formula  space group  functional  absorption of a small sphere in water (400 to 700 nm) [μm²/μm³]  absorption of a small sphere in water (700 to 1350 nm) [μm²/μm³]
Rh3AuGe4  Pm, monoclinic  r²SCAN  11  3.8
Pd3AuBi6Sb2  R-3  r2SCAN+rVV10  11  3.3